First-principles data

Calculations on triclinic C<sub>12</sub>H<sub>12</sub>CdN<sub>4</sub>O<sub>5</sub>S [P-1] with r²SCAN + spin-orbit coupling yield a valence-band spin splitting of 0.00 meV, a spin-splitting parameter α of the valence band of 0.00 eV Å, an energy separation of the spin-split conduction bands of 0.00 meV and a spin-splitting strength α in the conduction band of 0.00 eV Å. Calculations on orthorhombic Mg<sub>2</sub>ZnF<sub>6</sub> [Pnnm] with r²SCAN yield a number of electrons in occupied 3d states per Zn atom of 10, a centroid of the occupied Zn 3d PDOS (E<sub>VBM</sub> = 0) of -2.64 eV, a number of electrons in occupied 2p states per F atom of 5.8 and a centroid of the occupied F 2p PDOS (E<sub>VBM</sub> = 0) of -2.41 eV. With r²SCAN, we obtain for KLiCrO4 [Pna21] an electron density-of-states effective mass of 13 m_e, a CB effective density of states at 300 K of 1.2e+21 per cm³, an energy of the next conduction band above the lowest one of 0.00 eV, a hole effective mass of 14 m_e, a density of states effective mass of holes of 17 m_e and an effective DOS N<sub>v</sub> (T = 300 K) of 1.8e+21 per cm³. With r²SCAN, we obtain for triclinic NaYbP<sub>2</sub>S<sub>6</sub> [P-1] a calculated band gap of 0.00 eV. Calculations on hexagonal HfV<sub>6</sub>P<sub>4</sub> [P-6m2] with r²SCAN yield a nearest-neighbour bond length d(V–P) of 2.33 angstrom and a nearest-neighbour bond length d(Hf–P) of 2.79 angstrom. With r²SCAN+U, we obtain for Na3UF7 [#8] a hull distance of 50 meV per atom and a density of 4.37 g/cm³. As measured, Na3UF7 (tetragonal, I4/mmm) has a density of 4.49 g/cm³. Calculations on Pd2AuF11 [Ibam] with r²SCAN + spin-orbit coupling yield a valence-band spin splitting of 0.00 meV, a spin-splitting parameter α of the valence band of 0.00 eV Å, an energy separation of the spin-split conduction bands of 0.00 meV and a spin-splitting strength α in the conduction band of 0.00 eV Å. With HSE06, we obtain for Ba2La2Mn4O11 [Cmmm] a calculated band gap of 1.56 eV.